Computed values

Compound	Space group	System	Functional	Remark	Conduction-band effective mass [m_e]
MgZn7O8	R3m	biaxially strained by -1.5% in the (10-10) plane, cell otherwise fixed	PBE	-	0.16
Cs2LiSbBr6	Amm2	-	PBEsol	-	0.14
CuGaW2O8	C2/c	+1% biaxial strain in the (100) plane	PBEsol	-	1.91
Ag6Al5GaO12	P-31m	-	PBEsol	-	0.47
NaInO2 (sodium indate)	R-3m	+1.6% biaxial strain parallel to (0001)	revPBE+D3	-	0.27
rutile GeO2	P42/mnm	-	LDA	-	0.24
ZrTi3O8	Cm	under an applied pressure of 20 GPa	r2SCAN	doubtful	2.11
CaSrNF	R3m	-	PBEsol	-	0.37